GaB2N2P [I-4m2] by PBE (remark: doubtful) => effective mass of electrons 0.42 m0
Nb-Mo compound NbMo₂ [#164] by PBEsol => cell volume per atom 16.0 A^3/atom